Relaxed structures from a DFT study of a free-standing (100) film of 8 cation layers cut from tetragonal (P42/nmc) ZrO2; indexed on a 3.6 × 3.6 × 5.2 Å cell, at +3% biaxial strain, bare

They can include metastable forms, forms that only their symmetry keeps from distorting, and reference structures, such as a clean host or a free molecule. Many lattices were held, and may come from another functional. Learned potentials proposed many of the starting structures, and made any amorphous part.

A film (32 O and 16 Zr atoms), relaxed in r2SCAN+rVV10:
48
Lattice="5.3599 0 0 0 7.4052 0 0 0 27.6" pbc="T T F"
O 2.691 2.232 6.987
O 4.083 5.308 7.63
O 1.454 5.853 7.589
O 0.226 1.47 7.691
Zr 1.921 0.471 7.776
Zr 2.563 4.019 7.777
O 0.995 3.736 9.182
Zr 5.29 5.51 9.153
O 3.318 0.55 9.263
Zr 5.036 1.87 9.538
O 3.652 3.513 9.493
O 0.793 0.009 9.622
O 4.038 5.743 10.863
O 1.321 2.05 11.105
O 1.404 5.476 11.14
Zr 2.434 0.038 11.162
Zr 2.485 3.769 11.229
O 3.975 1.718 11.453
O 0.748 0.073 12.619
Zr 5.122 5.69 12.677
Zr 0.031 1.967 12.927
O 3.724 3.889 12.905
O 3.34 7.006 12.935
O 1.009 3.803 13.043
O 1.666 1.758 14.557
O 4.312 1.663 14.696
Zr 2.643 3.594 14.674
O 4.69 5.95 14.666
Zr 2.911 7.273 14.924
O 1.923 5.485 14.982
O 4.059 3.835 16.149
Zr 0.187 1.793 16.373
Zr 0.237 5.522 16.439
O 1.267 0.084 16.459
O 1.352 3.51 16.496
O 3.993 7.215 16.739
O 1.878 5.552 17.98
O 4.374 2.042 18.107
Zr 2.995 3.692 18.064
O 4.714 5.007 18.338
Zr 2.742 0.054 18.447
O 1.673 1.825 18.417
Zr 0.106 1.542 19.824
Zr 0.75 5.091 19.825
O 2.444 4.088 19.911
O 3.947 0.25 19.972
O 1.217 7.113 20.012
O 5.337 3.329 20.613

A film (32 O and 16 Zr atoms), relaxed in r2SCAN+rVV10:
48
Lattice="5.3599 0 0 0 7.4052 0 0 0 27.5" pbc="T T F"
O 3.124 1.874 7.016
O 0.74 5.019 7.259
Zr 2.258 0.254 7.727
O 0.794 1.94 7.729
O 3.267 5.74 7.705
Zr 2.09 3.598 7.767
Zr 4.93 5.439 8.84
O 0.687 7.225 9.1
O 3.399 0.493 9.341
O 3.58 3.534 9.254
Zr 5.128 1.826 9.46
O 0.875 3.761 9.523
O 4.264 5.771 10.88
O 1.381 1.688 10.978
Zr 2.459 3.615 11.157
Zr 2.613 7.308 11.219
O 4.061 1.971 11.333
O 1.653 5.561 11.253
Zr 5.266 5.482 12.644
O 0.861 3.623 12.667
O 3.505 4.068 12.836
Zr 0.049 1.746 12.862
O 1.078 7.352 12.915
O 3.803 7.352 12.907
O 1.769 1.805 14.609
O 4.469 2.201 14.583
Zr 2.672 7.337 14.621
O 1.779 5.522 14.707
O 4.456 5.477 14.651
Zr 2.867 3.704 14.816
O 3.953 0.247 16.163
O 1.147 3.656 16.195
Zr 0.228 5.434 16.282
Zr 0.181 1.835 16.361
O 1.286 7.337 16.484
O 3.929 3.771 16.616
O 1.801 1.927 17.977
Zr 2.908 7.398 17.99
O 4.616 6.049 18.113
O 4.475 1.673 18.275
O 1.948 5.375 18.26
Zr 3.116 3.61 18.619
O 1.898 0.072 19.739
Zr 0.616 1.737 19.734
Zr 0.408 5.806 19.727
O 4.747 3.917 19.781
O 1.922 3.222 20.204
O 4.937 0.005 20.484

A film (32 O and 16 Zr atoms), relaxed in r2SCAN+rVV10:
48
Lattice="5.3599 0 0 0 7.4052 0 0 0 27.5" pbc="T T F"
O 2.966 5.51 7.018
O 0.543 1.171 7.225
O 3.071 1.961 7.719
Zr 2.092 3.895 7.74
O 0.634 5.586 7.736
Zr 1.938 7.226 7.764
Zr 4.77 1.641 8.808
O 0.445 3.443 8.987
O 3.449 7.155 9.261
O 3.197 4.163 9.366
Zr 4.956 5.455 9.447
O 0.75 7.39 9.534
O 4.109 2.03 10.847
O 1.198 5.251 10.959
O 1.504 1.835 11.218
Zr 2.315 7.265 11.156
Zr 2.565 3.529 11.285
O 3.88 5.598 11.39
O 0.677 7.25 12.53
Zr 5.166 1.72 12.607
O 3.331 0.423 12.839
Zr 0.004 5.338 12.819
O 3.84 3.534 12.956
O 1.121 3.594 13.005
O 1.611 5.668 14.488
O 4.253 5.729 14.544
O 4.763 1.432 14.651
Zr 2.727 3.927 14.678
Zr 2.934 0.143 14.884
O 2.054 2.013 14.964
O 4.21 3.661 16.105
Zr 0.17 5.735 16.213
O 1.238 0.02 16.275
Zr 0.415 1.988 16.34
O 1.532 4.012 16.537
O 3.994 7.249 16.648
O 1.976 1.872 17.962
Zr 3.13 3.805 18.045
O 4.89 5.101 18.13
O 4.639 2.111 18.238
O 2.284 5.823 18.506
Zr 3.321 0.22 18.69
Zr 0.789 2.039 19.736
O 2.094 3.678 19.759
Zr 0.638 5.367 19.755
O 5.021 7.303 19.777
O 2.191 0.693 20.273
O 5.125 3.754 20.482
